Simulation summary

At the DFT (PBEsol) level, K2YAsO4 (P2/m, #10) shows an onset of strong absorption (10 per μm) of 3.585 eV, a reflectance at 589 nm of 18.61 %, a refractive index at 589 nm of 2.517, an extinction coefficient at 589 nm of 0.034, a refractive index at 193 nm of 1.769 and an extinction coefficient at 193 nm of 1.905.